ZnN6 (C2), -0.8% biaxial strain in the (001) plane; r²SCAN; static dielectric constant: 5.1
Ba2AlTaO6 (P4/mmm); PBEsol; static dielectric constant: 40.5
SnCaSc2O6 (R3, rhombohedral); r²SCAN; static dielectric constant: 14.6
ZnMg2C3N6 (C2/m, monoclinic), at 16 GPa; r²SCAN; static dielectric constant: 8.4